Calculated properties

Crystal; Case; Method; Remark; Removal energy at the easiest site found, with any ligands taken from the surface [eV]
Si₀.₅Ge₀.₅(100) p(2×2) buckled-dimer surface with 6.5 Cl atoms nm⁻² adsorbed on the initially clean surface; removal of one surface atom as SiCl(g), A = 1.23 nm² per surface cell; r2SCAN+rVV10; "not checked against measurements; an upper bound; one random arrangement of the alloy"; 5.52
bare Rh(111) following chlorine adsorption, 5.4 × 10¹⁴ cm⁻² Cl added; removal of one surface atom as RhCl3(g), A = 0.75 nm² per surface cell; r2SCAN+rVV10; "not checked against measurements; an upper bound; r2SCAN+rVV10's magnetism here may be an artefact"; 8.24
bare Co(0001) following chlorine adsorption, 9.5 × 10¹⁴ cm⁻² Cl added; removal of one surface atom as CoCl2(g), A = 0.63 nm² per surface cell; r2SCAN+rVV10; "not checked against measurements; an upper bound"; 3.07
O adsorbed on clean ZrN(100), coverage 4.8 nm⁻²; removal of one surface atom as Zr(g), A = 0.84 nm² per surface cell; rev-vdW-DF2//r2SCAN+rVV10; "not checked against measurements; a rebuilt layer, which a real surface needn't reach; an upper bound"; 10.73